Within HSE06 on r2SCAN geometries, an O atom (bonded to 2 In and 2 Zn; 2.78 Å from the defect) at an O vacancy (charge 0; the missing O was bonded to 1 In and 3 Zn; nearest metals Zn at 1.6 Å, In at 1.6 Å, Zn at 2.3 Å, Zn at 3.0 Å and Zn at 3.1 Å) in low-density amorphous InGaZnO4 (4.75 g/cm³) (remark: such values missed their lab check; a learned potential made the glass; includes a lasting rearrangement of the glass) is found to have a quadrupole coupling C_Q of ¹⁷O of 2.42 MHz.